Simulation summary

Compound  Symmetry  Method  Remark  Enthalpy of formation [eV/atom]
SnSiO4  C2221  DFT-r2SCAN  -  -2.24
Pd$_7$V  I4/mmm, tetragonal  optB88-vdW  doubtful: it includes the strain energy of another functional's geometry  -0.16